Computed values

r²SCAN+rVV10 run on a free-standing (010) film of 9 cation layers cut from β (C2/m) Ga2O3, indexed on a 12.2 × 3.0 × 5.8 Å cell, bare (remark: not checked against measurements) finished: tensile surface stress along the 5.81 Å in-plane lattice vector (compression negative) = -0.25 N/m, transverse surface stress (90° to the 5.81 Å cell axis, tensile > 0) = 2.49 N/m, magnitude of the surface shear stress along the 5.81 Å cell edge = 0.52 N/m
r²SCAN+rVV10 run on a free-standing (001) film of 6 cation layers cut from θ (C2/m) Al2O3, indexed on a 11.8 × 2.9 × 5.6 Å cell, 2×1 cell, with 1 × (3 O replaced by 2 N) on each face per 34 Å² cell (remark: not checked against measurements) finished: tensile surface stress along the 5.81 Å in-plane lattice vector (compression negative) = -2.46 N/m, transverse surface stress (90° to the 5.81 Å cell axis, tensile > 0) = 9.12 N/m, magnitude of the surface shear stress along the 5.81 Å cell edge = 0.22 N/m